Computed values

## orthorhombic Ba4PtTi2O10 in Cmce
r2SCAN meta-GGA results
remark: without LO-TO splitting
top optical phonon: 804 cm-1

## hexagonal Sr6MnN5 in P63/mcm
r2SCAN meta-GGA results
remark: without LO-TO splitting
top optical phonon: 703 cm-1

## trigonal BaCaAg2P2 in P-3m1
r2SCAN meta-GGA results
remark: without LO-TO splitting
top optical phonon: 239 cm-1

## Ca3Si2O7 in Ima2
r2SCAN meta-GGA results
remark: without LO-TO splitting
top optical phonon: 1046 cm-1

## orthorhombic SnO in Pbcm
r2SCAN+rVV10 results
remark: has imaginary modes; without LO-TO splitting
top optical phonon: 486 cm-1

## tetragonal Sr3FeSbO7 in I4mm
r2SCAN+U results
remark: without LO-TO splitting
top optical phonon: 743 cm-1

## monoclinic LaAgMgTe3 in P21/m
r2SCAN+rVV10 results
remark: without LO-TO splitting
top optical phonon: 207 cm-1

## orthorhombic ScNbO4 in Cmmm
r2SCAN meta-GGA results
remark: has imaginary modes; without LO-TO splitting
top optical phonon: 807 cm-1

## SrGa2As2 in P2/m
r2SCAN meta-GGA results
remark: without LO-TO splitting
top optical phonon: 283 cm-1

## triclinic V3O5 in P-1
r2SCAN+U results
remark: without LO-TO splitting
top optical phonon: 713 cm-1

## orthorhombic BaZnF4 in Cmc21
r2SCAN meta-GGA results
remark: without LO-TO splitting
top optical phonon: 485 cm-1

## monoclinic CsMnF4·2H2O in C2/c
r2SCAN+U results
remark: without LO-TO splitting
top optical phonon: 3463 cm-1

## tetragonal AgTaF6 in P42/mcm
r2SCAN meta-GGA results
remark: has imaginary modes; without LO-TO splitting
top optical phonon: 691 cm-1

## tetragonal C8H8Cl2CoN4 in I4122
r2SCAN+rVV10 results
remark: without LO-TO splitting
top optical phonon: 3225 cm-1

## Sr3YRhO6 in R-3c
r2SCAN meta-GGA results
remark: without LO-TO splitting
top optical phonon: 578 cm-1

## orthorhombic Zr3AlC in Cmcm
r2SCAN meta-GGA results
remark: without LO-TO splitting
top optical phonon: 546 cm-1